Computed values

compound  system  functional  remark  298 K reaction enthalpy [eV]
the reaction MoBr4(g) + 12 SiHCl3(g) → MoSi2(s) + 4 SiBrCl3(g) + 6 SiCl4(g) + 6 H2(g)  -  ωB97M(2) with measured sublimation enthalpies and rev-vdW-DF2's formation energy of the solid  the same calculation in ωB97M-V missed its lab check  -4.18
reaction Ir(C2H4)2(acac)(g) + 7 NH3(g) → Ir(s) + 7 HCN(g) + 2 CO(g) + 29/2 H2(g)  acac: acetylacetonate  ωB97M-V with measured sublimation enthalpies  this method missed its lab check  14.14
reaction NiCp2(g) + 5 N2H4(g) → Ni(s) + 10 HCN(g) + 10 H2(g)  -  ωB97M-V with measured sublimation enthalpies  this method missed its lab check  6.58
reaction Ru(PhEt)(chd)(g) + 35/6 O3(g) → Ru(s) + C6H6(g) + 8 CO2(g) + 9/2 H2(g) + 3/2 H2O(g)  PhEt: ethylbenzene, chd: 1,3-cyclohexadiene  ωB97M(2) with measured sublimation enthalpies  the same calculation in ωB97M-V missed its lab check  -47.21